DFT results

crystal & space group & case & method & result \\
\hline
GeSi7 & P-4m2 & - & GW (G₀W₀@PBE) & calculated smallest direct gap 1.128 eV \\
TaZr4C5 & I4/mmm & uniaxial [100] strain of +0.8% & PBEsol & density of states within about 0.2 eV of the Fermi level 0.205 states/eV per atom; energy relative to the unstrained cell 0.993 meV/atom; uniaxial stress, positive in tension 3.359 GPa \\